{"formula": "SnGe2N4", "sg": "Imma", "case": "ε_biax = -1% in the (001) plane", "xc": "HSE06@PBE", "theoretical band gap [eV]": 2.06}
{"formula": "BaTiO3", "sg": "Amm2", "case": "+1.5% uniaxial strain along [100]", "xc": "GLLB-SC", "theoretical band gap [eV]": 4.24, "observed": "BaTiO3 (perovskite): band gap = 3.2 eV (approximate, undoped)"}
{"formula": "cubic strontium titanium trioxide", "case": "ε = +2.4% along [111], all other strain components zero", "xc": "GW (G0W0@LDA)", "theoretical band gap [eV]": 3.34, "observed": "unstrained SrTiO3 (cubic perovskite, Pm-3m): band gap = 3.2 eV"}
{"formula": "K4ZnP2", "sg": "R-3m", "case": "+1% biaxial strain parallel to (0001), zero out-of-plane strain", "xc": "RPBE", "theoretical band gap [eV]": 1.09}